{"compound": "trigonal Mg2 S1 Te2 Zn1(112̄0)", "space_group": "P3m1", "system": "slab thickness = 4.3 Å", "method": "HSE06@PBE", "electron affinity [eV]": 3.0}